Li solute at the Σ5(210)[001] STGB in bcc Mo, one solute atom per 0.89 nm²; RPBE (remark: the same calculation in r2SCAN missed its lab check); segregation energy at the preferred site with respect to the substitutional position in bulk Mo (negative = exothermic) -0.43 eV
θ-aluminum(III) oxide (C2/m), complex formed by the Al vacancy and a Ga atom occupying an Al lattice site, charge -2, spin 1/2, on the Al site with 4 O at a mean 1.77 Å and the Al site with 4 O at a mean 1.77 Å, about C1 symmetry, nucleus: O with 2 Al at 1.89 to 1.90 Å, with the most spin; HSE; ¹⁷O A-tensor eigenvalue of smallest magnitude 85.1 MHz; ¹⁷O A-tensor eigenvalue of intermediate magnitude 86.2 MHz; ¹⁷O HFC principal value A_ii (greatest in magnitude) -315 MHz; core correction A_1c to the ¹⁷O Fermi-contact hyperfine coupling 112 MHz
zircon-type ZrSiO4, complex formed by H in an interstitial position and the O vacancy, charge +1, Cs symmetry; PBEsol at r2SCAN's lattice (remark: the H fills the vacancy); length of the defect's H-Si bond 1.544 Å
cubic Ta (elemental tantalum) (Im-3m), Ga impurity; PBEsol on r2SCAN geometries (remark: the same calculation in r2SCAN missed its lab check on differences between solutes); equilibrium vacancy-mechanism diffusion activation energy Q, measured from its lowest-energy site 3.72 eV